DFT results

crystal	symmetry	case	functional	remark	ΔE_sub [eV]
low-temperature triclinic iridium ditelluride	-	antimony replacing tellurium (site 3 of 5), 1 out of 30	HSE	doubtful: it includes the strain energy of another functional's geometry	0.31
tetragonal CoPtO4	I41md	iron replacing cobalt, 1 out of 4	mBEEF	doubtful: it includes the strain energy of another functional's geometry	-0.36
monoclinic InAl2As3	Cc	boron replacing aluminum (site 1 of 2), 1 out of 12	HSE	-	2.26
Fe2TlSnO6	R3	Mn substituting for Fe (site 2 of 2), 1 in 8	r²SCAN	doubtful: the cells may differ in a second way, such as a distortion that only some of them made, so their differences needn't come from the stated change	-1.38
monoclinic B4P2AsSb	Cm	germanium replacing arsenic, 1 out of 4	r²SCAN	-	0.98
trigonal SnSiGe2	P3m1	bismuth replacing germanium (site 2 of 8), 1 out of 24	r²SCAN	-	1.28
triclinic In5Ga3P8	P1	lead replacing indium (site 1 of 5), 1 out of 10	optB88-vdW	doubtful: it includes the strain energy of another functional's geometry	1.46
Ba5Pt2In	Fmmm	Zn substituting for In, 1 in 4	optB88-vdW	doubtful: it includes the strain energy of another functional's geometry	0.67
tetragonal MnAu4Al2	I4/mmm	magnesium replacing manganese, 1 out of 4	GGA-PBEsol	-	-0.70
monoclinic CdGa4O7	C2/c	silicon replacing gallium (site 2 of 2), 1 out of 8	DFT-LDA	doubtful: it includes the strain energy of another functional's geometry	-1.62
tetragonal RbLiBr2	P4/nmm	tellurium replacing bromine (6-fold site), 1 out of 16	HSE	doubtful: the cell's symmetry or starting geometry may have kept it from a lower structure	3.35
hexagonal Na3TeH	P63/mmc	phosphorus replacing tellurium, 1 out of 6	HSE	doubtful: it includes the strain energy of another functional's geometry	3.30
orthorhombic BaPdZnSb2	Cmme	bismuth replacing antimony (4-fold site), 1 out of 12	r2SCAN+rVV10	doubtful: it includes the strain energy of another functional's geometry	0.35
Au5Ag4In6	Cm	Zn substituting for Ag (site 3 of 4), 1 in 12	r²SCAN	-	-0.49
MgZnS2	Pmn21	Cd substituting for Zn, 1 in 16	r²SCAN	-	0.33
zinc-blende InSb	F-43m	Na substituting for In, 1 in 16	GGA-PBEsol	doubtful	1.02
rhombohedral Pd3Bi3Sb	R-3	lead replacing bismuth, 1 out of 12	HSE	doubtful: it includes the strain energy of another functional's geometry	-0.05
tetragonal BaZnGe3	I4mm	gold replacing zinc, 1 out of 5	r²SCAN	-	-0.62
InGaPAs	Pmm2	S substituting for P (next to 2 Ga and 2 In), 1 in 8	rMS-RPBEl	doubtful: it includes the strain energy of another functional's geometry	0.39
CoPt9Ni2	P4/mmm	Pd substituting for Ni, 1 in 8	GGA-PBEsol	-	0.15
MgSc2GeO6	R3	Zr substituting for Sc (site 1 of 2), 1 in 14	GGA-PBEsol	-	2.12
PtPd12In3	P4/mmm	Cd substituting for In (site 1 of 2), 1 in 6	GGA-PBEsol	-	0.83
paramontroseite VO2	Pnma	H substituting for O (site 1 of 2), 1 in 16	GGA-PBEsol	-	3.80
hexagonal SrCuBi	P63/mmc	cadmium replacing copper, 1 out of 8	DFT-LDA	doubtful: it includes the strain energy of another functional's geometry	0.38